Q: What does r2SCAN on r2SCAN+rVV10 geometries give for a Cl atom (in Cl2P; bonded to P) of reacted PCl3 (split into Cl2P (on Ni and Si) and Cl (on Si)) on bare NiSi(010), in the setting Pnma, whose b is the shortest axis (coverage 0.89 per nm²) (remark: the thin slab distorts; the surface is metastable, as it has a lower form; other products may be lower)?
A: The initial-state Bader charge of Cl (no core hole) is -0.51 e, the Bader charge of Cl with the core hole (hole charge included) is 0.04 e and the ΔN_Bader of the adsorbate (core-hole state minus ground state, overestimates charge transfer) is 0.75.

Q: What does LAK on r2SCAN geometries give for an In atom (bonded to 5 O; to 6 O without the defect; 2.43 Å from the defect) at an O vacancy (charge +2; the missing O was bonded to 3 In and 1 Zn; nearest metals In at 2.1 Å, In at 2.4 Å, Zn at 2.5 Å, In at 2.8 Å and Zn at 3.1 Å) in amorphous indium gallium zinc oxide with an atomic ratio of In:Ga:Zn = 2:1:1 (remark: such values missed their lab check, which had only other elements; a learned potential made the glass; includes a lasting rearrangement of the glass; the sign means little, as η is near 1)?
A: The QCC C_Q for In-115 is 318 MHz.